We ran r2SCAN+rVV10 on the etch step (*O)(*Si)(*SiH)SiF + HF(g) → (*Si)(*SiH)SiF2···*OH (HF adding across the Si-O back bond; O inserted in one of its back bonds) on (2×1)-reconstructed Si(100) surface with each dimer atom capped by a single H (A_cell = 1.18 nm²) (remark: its k-points omit Γ, so the gap may be too wide) and found that its position of the slab's highest filled level prior to reaction, with the vacuum level set to zero is -5.55 eV and its lowest unoccupied level of the slab relative to the vacuum level before reaction is -3.70 eV.
When the reaction O-SiH2(NEt2)* + NH2 → O-SiH2(NEtCHMe)* + NH3 (hydrogen abstraction by a radical; following O-H* + SiH2(NEt2)2 → O-SiH2(NEt2)* + HNEt2; the grafted Si is bonded to one O of the surface) on low-cristobalite SiO2(101) carrying 4.9 single (Q³) SiOH groups per 100 Å² (A_cell = 1.63 nm²) is calculated with r2SCAN+rVV10, the ε_HOMO of the starting slab relative to the vacuum level is -6.23 eV, the slab LUMO energy relative to vacuum before the reaction step is -1.05 eV and the out-of-plane dipole moment change per cell from the starting surface to the transition state (outward positive) is -0.37 e Å.